{"formula": "a-Ga2O3 with interstitial H", "case": "structure 6, 180 atoms per cell", "xc": "HSE06 (relaxed in HSE06) + transition-state theory with r2SCAN prefactors", "remark": "a learned potential made the glass; the activation energy is too high, to judge by measurements", "log₁₀(D / cm² s⁻¹) at 100 °C for EF = E_CBM, including trapping at q = -1": -22.7, "log₁₀(D / cm² s⁻¹) at 200 °C for EF = E_CBM, including trapping at q = -1": -18.3, "log₁₀(D / cm² s⁻¹) at 300 °C for EF = E_CBM, including trapping at q = -1": -15.4, "log₁₀(D / cm² s⁻¹) at 400 °C for EF = E_CBM, including trapping at q = -1": -13.3}
{"formula": "H interstitial in amorphous Ga-Zn-O (Ga:Zn = 2:1)", "case": "sample-averaged value", "xc": "DD-PBE0 + transition-state theory with r2SCAN prefactors", "remark": "a learned potential made the glass; the activation energy is too high, to judge by measurements", "log10(D [cm²/s]) (q = +1, T = 100 °C)": -17.9, "log10(D [cm²/s]) (q = +1, T = 200 °C)": -14.4}
{"formula": "low-density a-InGaZnO4 (5.53 g/cm³) with interstitial H", "case": "structure 3, 168 atoms per cell", "xc": "DD-PBE0 + transition-state theory with r2SCAN prefactors", "remark": "a learned potential made the glass; the activation energy is too high, to judge by measurements", "log10(D [cm²/s]) (q = +1, T = 100 °C)": -19.1, "log10(D [cm²/s]) (q = +1, T = 200 °C)": -15.6, "log10(D [cm²/s]) (q = +1, T = 300 °C)": -13.4}
{"formula": "interstitial H in amorphous Ga-Zn oxide (Ga:Zn = 1:1)", "case": "162-atom sample no. 5", "xc": "DD-PBE0 + transition-state theory with r2SCAN prefactors", "remark": "a learned potential made the glass; the activation energy is too high, to judge by measurements", "log₁₀(D / cm² s⁻¹) at 100 °C for EF = E_CBM, including trapping at q = -1": -26.3, "log₁₀(D / cm² s⁻¹) at 200 °C for EF = E_CBM, including trapping at q = -1": -20.8, "log₁₀(D / cm² s⁻¹) at 300 °C for EF = E_CBM, including trapping at q = -1": -17.2, "log₁₀(D / cm² s⁻¹) at 400 °C for EF = E_CBM, including trapping at q = -1": -14.6}
{"formula": "interstitial H in amorphous In-Si-Zn-O with an In:Si:Zn atomic ratio of 3:1:2", "case": "structure 1, 145 atoms per cell", "xc": "HSE06 + transition-state theory with r2SCAN prefactors", "remark": "a learned potential made the glass; the activation energy is too high, to judge by measurements on In-Ga-Zn oxides", "log10(D [cm²/s]) (q = +1, T = 100 °C)": -18.8, "log10(D [cm²/s]) (q = +1, T = 200 °C)": -15.1, "log10(D [cm²/s]) (q = +1, T = 300 °C)": -12.7, "log10(D [cm²/s]) (q = +1, T = 400 °C)": -11.1}